When neutral V(Ta) in HfTa₂NbC₄ (space group C2/m, no. 12) (32 atoms/cell) is calculated with r2SCAN, the mean outward shift of the defect site's first shell of neighbours is 0.083 Å and the largest shift of a host atom is 0.128 Å.